Simulation summary

zircon-type ZrSiO₄ was studied in PBEsol, where its lowest zone-centre optic mode frequency (negative when imaginary) equals 127.3 cm-1, its average κ_L at 300 K equals 20.96 W/(m K), its lattice thermal conductivity perpendicular to the c axis at 300 K equals 19.91 W/(m K), its c-axis phonon thermal conductivity κ_ph at T = 300 K equals 23.06 W/(m K) and its κ_l,avg (300 K, no isotope scattering) equals 21.33 W/(m K). When it is measured, the thermal conductivity is 6.1 W/(m K) (zircon, ceramic), the thermal conductivity is 0.0401 W/(cm K) (zircon, single crystal, in the basal plane, 318.7 K, natural crystal with some impurity) and the thermal conductivity is 4.05 W/(m K) (zircon, single crystal, along c, 311 K, natural mineral, high vacuum apparatus).
Ag2 Cu1 S4 Sb1 in I4̄2m was studied in r2SCAN, where its lowest zone-centre optic mode frequency (negative when imaginary) equals 42.08 cm-1, its average κ_L at 300 K equals 0.953 W/(m K), its lattice thermal conductivity perpendicular to the c axis at 300 K equals 1.085 W/(m K), its c-axis phonon thermal conductivity κ_ph at T = 300 K equals 0.688 W/(m K) and its κ_l,avg (300 K, no isotope scattering) equals 0.955 W/(m K).
Within PBEsol, Cd1 Hg2 S3 Te1 Zn1 in Amm2 is found to have a lowest zone-centre optic mode frequency (negative when imaginary) of 23.93 cm-1.
Within r2SCAN, wurtzite cadmium(II) oxide (+2% axial strain along [11̄00] at fixed cross-section) is found to have a lowest zone-centre optic mode frequency (negative when imaginary) of 60.57 cm-1.
Ba1 F1 Sc1 Si1 in P4/nmm was studied in r2SCAN, where its lowest zone-centre optic mode frequency (negative when imaginary) equals 62.26 cm-1.
Co1 F1 S1 in P3m1 (lattice fixed to that of IrSF) was studied in r²SCAN+rVV10, where its lowest zone-centre optic mode frequency (negative when imaginary) equals 204.7 cm-1.
Within PBEsol, Al2 Co2 Pb1 Si1 in Imma is found to have a lowest zone-centre optic mode frequency (negative when imaginary) of 67.55 cm-1.
Within r2SCAN, Au2 S1 Sn1 Te2 in P3m1 is found to have a lowest zone-centre optic mode frequency (negative when imaginary) of -98.28 cm-1.
Mg1 O1 Sc3 in Pm3̄m was studied in PBEsol, where its lowest zone-centre optic mode frequency (negative when imaginary) equals 200.7 cm-1, its total EPC strength λ equals 0.182 and its electronic mean free path at T = 300 K equals 9.366 nm.
Cd3 Mg1 S1 Te3 in Amm2 was studied in PBEsol, where its lowest zone-centre optic mode frequency (negative when imaginary) equals 28.83 cm-1.
Within PBEsol, As3 La6 P1 in Cm (uniaxially strained by +1% along [100]) is found to have a lowest zone-centre optic mode frequency (negative when imaginary) of 61.58 cm-1.
Within PBEsol, Cd1 P1 Sb1 Sr2 in Cmc2₁ (lattice fixed to that of Sr₂CdAsSb) is found to have a lowest zone-centre optic mode frequency (negative when imaginary) of 49.34 cm-1.
Ta7Mo in Cmmm was studied in PBEsol, where its lowest zone-centre optic mode frequency (negative when imaginary) equals 97.51 cm-1.
Within rVV10, Mn1 Pb1 Se1 Te1 in Pmn2₁ (remark: not the ground state) is found to have a lowest zone-centre optic mode frequency (negative when imaginary) of 23.87 cm-1.
Within HSE06, AgI3 in R-3m is found to have a lowest zone-centre optic mode frequency (negative when imaginary) of 24.71 cm-1.
Pd1 Rh2 Zn3 in P4/mmm (pressurized to 4 GPa) was studied in r2SCAN, where its lowest zone-centre optic mode frequency (negative when imaginary) equals 109.7 cm-1.